Computed values

Formula & Space group & Method & me* [m_e] & expt. \\
\hline
Y2(SO4)3 & Pbcn & DFT-r2SCAN & 4.30 & - \\
C4N5S3 & P-1 & r²SCAN+rVV10 & 5.70 & - \\
Ba4RhIr2O10 & Cmc2_1 & DFT-r2SCAN & 4.80 & - \\
Ca4P6N12S & I-43m & DFT-r2SCAN & 0.55 & - \\
ZrSnCl6 & R-3 & r²SCAN+rVV10 & 0.84 & - \\
Ba2ZnV2O8 & P2_1/c & DFT-r2SCAN & 5.10 & - \\
RbKMg2H6 & P4/mmm & DFT-r2SCAN & 0.37 & - \\
CsFeI3 & C2/c & r²SCAN+U+rVV10 & 4.50 & - \\
Cs3TlCo2F8 & P-3m1 & r²SCAN+U & 8.20 & - \\
Gd2ZrO5 & Cmcm & DFT-r2SCAN & 0.63 & - \\
RbAuNpSe3 & Cmcm & r²SCAN+rVV10 & 4.70 & - \\
CeNpBr6 & C2/m & r²SCAN+rVV10 & 10.00 & - \\
CuSc2InS4 & Cmcm & DFT-r2SCAN & 0.73 & - \\
LiVO2(TeO3) & P212121 & DFT-r2SCAN & 16.00 & - \\
MnCmGeO5 & P-1 & r²SCAN+U & 3.00 & - \\
GeVTe6 & C2/m & r²SCAN+rVV10 & 0.48 & - \\
Ba3GeS5 & Pnma & r²SCAN+rVV10 & 0.90 & - \\
GaZrMoO6 & P4_2nm & r²SCAN+U & 8.80 & - \\
RbCrSnS4 & Pm & r²SCAN+rVV10 & 0.69 & - \\
WCl3 & P1 & r²SCAN+U+rVV10 & 11.00 & - \\
RbIrHCl6 & Pm & r²SCAN+rVV10 & 4.40 & - \\
monoclinic WO3 & P2_1/c & DFT-r2SCAN & 0.46 & electron mass 0.9 m_e (298 K, approximate value) \\
Na3SbS4 & I-43m & DFT-r2SCAN & 1.00 & - \\
Cs2MoBr4Cl2 & C2/m & r²SCAN+U+rVV10 & 3.90 & - \\
Na2Ti(PO4)2 & P-3 & DFT-r2SCAN & 8.10 & - \\
K4YNp3O12 & Im-3m & DFT-r2SCAN & 3.30 & - \\
K2Ga2As2O & C2/m & DFT-r2SCAN & 0.29 & - \\
Rb2LiPa2Se6 & C2/m & r²SCAN+rVV10 & 7.50 & - \\
CsHoS2 & P6_3/mmc & r²SCAN+rVV10 & 0.48 & - \\
CmSeCl & Pnma & DFT-r2SCAN & 0.81 & - \\
Mg14NiAlO16 & Pmmm & r²SCAN+U & 0.39 & - \\
CaZnOS & Pca2_1 & DFT-r2SCAN & 0.36 & - \\